First-principles data

Calculations on CuS2O7 (P-1) with PBEsol+SOC yield a largest spin moment on one atom of 0.664 μB and a largest orbital moment on one atom, in size of 0.085 μB. Calculations on TaNb2N3 (Immm, orthorhombic) with LAK yield a density of states within about 0.2 eV of the Fermi level of 0.442 states/eV per atom. With DFT-HSE06, we obtain for ZrPo (P63/mmc, hexagonal) a theoretical band gap of 0.0 eV. With DFT-PBEsol, we obtain for Mg2Zn2SiGeO8 (Cm, monoclinic) (at 16 GPa) a longest distance from Mg to its first shell of neighbours of 2.130 Å and a change in volume of -14.50 %. With DFT-r2SCAN, we obtain for alpha-gallium(III) oxide (+4.5% shear strain between [11-20] and [1-100]) a median energy of the optical transitions of 10.63 eV, an energy relative to the unstrained cell of 6.866 meV/atom and a shear stress of 5.097 GPa. With HSE03, we obtain for Sn7S6Se (R-3) (+1.5% biaxial strain in the (11-20) plane) a theoretical band gap of 0.0 eV. With r²SCAN+D3(BJ), we obtain for C10H4F3NO2S (P21/c) (at 6 GPa) a longest distance from F to its first shell of neighbours of 1.350 Å and a change in volume of -19.38 %. Calculations on Y6FeSb2 (P-62m, hexagonal) with DFT-PBEsol yield a formation energy of -0.6 eV per atom. Calculations on CeRu2As2 (I4/mmm) (-1% biaxial strain in the (001) plane) with DFT-r2SCAN yield a density of states within about 0.2 eV of the Fermi level of 1.396 states/eV per atom, a spin polarisation near the Fermi level of 57.65 % and a largest spin moment on one atom of 0.549 μB. With DFT-r2SCAN, we obtain for CuGa2SbSe2 (I-4m2, tetragonal) a volume of 24 Å³ per atom. With PET-MAD-S 1.6 (machine-learned potential), we obtain for Nb4Ru4CN3 (Amm2, orthorhombic) an energy relative to the I4mm order of -1.053 meV/atom. Calculations on CsRbSrH4 (Cmcm, orthorhombic) with r²SCAN0 yield a theoretical smallest direct gap of 4.891 eV. With DFT-PBEsol, we obtain for CaIrGaSn (Cmc21, orthorhombic) an elastic Debye temperature of 261.0 K. With DFT-r2SCAN, we obtain for Pb4Sn2Se5Te (P3m1, trigonal) (at 6 GPa) a volume of 27 Å³ per atom. With HISS+SOC, we obtain for HfMoZr4N6 (Pm) (+2.4% uniaxial strain along [001]) a density of states within about 0.4 eV of the Fermi level of 0.254 states/eV per atom. Calculations on Ta6FeAlGa (P-6, hexagonal) (+0.5% uniaxial strain along [0001]) with BEEF-vdW yield a density of states within about 0.2 eV of the Fermi level of 0.595 states/eV per atom.